{"compound": "baddeleyite-type hafnium(IV) oxide", "system": "H interstitial neighboring a H interstitial, total spin moment of 0 μB in the 0 charge state and 1 μB in the -1 charge state", "method": "DD-r2SCAN", "remark": "one charge is never the lowest (negative U); such values missed their lab check", "vertical optical transition energy for electron ionization at q = -1 [eV]": 2.20}